When low-density amorphous InGaZnO₄ (4.75 g/cm³) with one O atom replaced by N (oxygen site, original nearest neighbors: Ga 1.84 Å, In 2.04 Å, In 2.11 Å) is calculated with DD-PBE0 (remark: a learned potential made the glass; not checked against measurements, and a related check on crystals missed; a single hole may be bound too weakly; one site in one model), the trap depth Ec − Et (0/+) is 1.01 eV and the trap level Et − Ev (0/+) is 3.07 eV.